Computed values

1. wurtzite gallium phosphide (space group P63mc, no. 186), Ga-site Pd, 1 in 18: PET-OMat-S (machine-learned potential) substitution energy E_sub 1.7 eV
2. MgMoN2 (space group P63/mmc), Sn substituting for Mo, 1 in 8: PBEsol substitution energy E_sub 6.2 eV
3. CaLa2Zn3 (space group P4/mmm), Li substituting for Zn (next to 4 Ca and 4 La), 1 in 12: HSE06 substitution energy E_sub 0.5 eV
4. skippenite (Bi2Se2Te), Bi-site Li, 1 in 14: rev-vdW-DF2 substitution energy E_sub 0.0 eV
5. B2 TiRu (space group Pm-3m, no. 221), Ti-site As, 1 in 16: PET-MAD-S 1.6 (machine-learned potential) substitution energy E_sub 1.0 eV
6. rocksalt aluminum nitride, Al-site Ag, 1 in 27: HSE06 substitution energy E_sub 8.9 eV
7. Mg3RuZn8 (space group P3m1, no. 156), Mg-site Sn (next to 1 Mg, 3 Ru and 12 Zn), 1 in 9: AM05 (remark: doubtful: it includes the strain energy of another functional's geometry) substitution energy E_sub 0.9 eV
8. ordered SnSe1.5Te0.5 (space group Pm, no. 6), Sn-site Ge (next to 5 Se and 1 Te), 1 in 8: rVV10 (remark: doubtful: it relaxed to a cell whose proportions differ from the given one's by over 8%) substitution energy E_sub 0.8 eV
9. A15 Ti3Au, Au-site Ir, 1 in 8: r2SCAN+rVV10 substitution energy E_sub -0.9 eV
10. NbMo11Al4 (space group Amm2, no. 38), Al-site Cd (next to 11 Mo and 1 Nb), 1 in 8: BEEF-vdW (remark: doubtful: it includes the strain energy of another functional's geometry) substitution energy E_sub 2.5 eV
11. Cd4Al6O12Te (space group I-43m), Pb substituting for Al, 1 in 12: MACE-MPA-0 (machine-learned potential) substitution energy E_sub 6.6 eV
12. Ti2Rh6B (space group Fm-3m), Ta substituting for Ti, 1 in 8: r2SCAN+SOC substitution energy E_sub 0.3 eV
13. Y2IrSi2 (space group C2/m, no. 12), Ir-site Ag, 1 in 6: PBEsol substitution energy E_sub 1.7 eV
14. BeZnSe2 (space group P-4m2), Cl substituting for Se, 1 in 16: r2SCAN+rVV10 substitution energy E_sub 2.0 eV
15. In3S4 (space group I41/amd, no. 141), In-site Mg (6-fold site), 1 in 12: PBEsol substitution energy E_sub -2.3 eV
16. Y4Ru3In (space group P4/mmm, no. 123), In-site Ge, 1 in 4: rMS-RPBEl (remark: doubtful: it includes the strain energy of another functional's geometry) substitution energy E_sub -0.4 eV
17. powellite (calcium molybdate), Mo-site vanadium, 1 in 8: r2SCAN+D3(BJ)-ATM substitution energy E_sub 1.4 eV
18. La5Cu2Bi (space group I4/mcm), Ca substituting for La (12-fold site), 1 in 20: PBEsol (remark: doubtful: the cells may differ in a second way, such as a distortion that only some of them made, so their differences needn't come from the stated change) substitution energy E_sub 0.0 eV
19. La2PtN2 (space group I4/mmm, no. 139), N-site As, 1 in 10: SOGGA substitution energy E_sub 2.0 eV
20. RbKPdBr4 (space group Pmmm, no. 47), Rb-site Na, 1 in 8: AM05 substitution energy E_sub 0.9 eV
21. TaS2H (space group R3m), Se substituting for S (site 1 of 2), 1 in 14: r2SCAN+D3(BJ) substitution energy E_sub 0.4 eV
22. PtAg3 (space group P-6m2), Ni substituting for Pt, 1 in 9: PBEsol substitution energy E_sub 0.7 eV
23. AgGa6 (space group P4/mmm, no. 123), Ga-site Al (12-fold site), 1 in 24: LDA substitution energy E_sub -0.1 eV
24. 2H-tungsten disulfide (space group P63/mmc, no. 194), W-site Au, 1 in 8: MACE-MPA-0+D3(BJ) (machine-learned potential) substitution energy E_sub 5.1 eV